DFT results

DFT-PBEsol run on TiNb2Mo5 [I4/mmm] finished: density of electronic states g(E) within roughly 0.4 eV on either side of the Fermi level = 0.779 states/eV per atom
rMGGAC run on Zr2HfCN2 [I4/mmm], substitutional Si on the C site (Si_{C}), on 1 of 5 sublattice sites finished: density of electronic states g(E) within roughly 0.4 eV on either side of the Fermi level = 0.261 states/eV per atom
DFT-r2SCAN run on Ir2Co [C2/m], Mn substituting for Co, 16.7% Mn finished: density of electronic states g(E) within roughly 0.4 eV on either side of the Fermi level = 0.997 states/eV per atom, electron spin polarization in an energy window around EF = -1.68 %, total spin moment per cell = 14.92 μB, maximum local spin moment = 3.513 μB
rVV10 run on Pt3Ti2S5Se5 [P3m1], neutral S vacancy (V_{S}) (site 2 of 5), 45 atoms per supercell finished: density of electronic states g(E) within roughly 0.4 eV on either side of the Fermi level = 0.401 states/eV per atom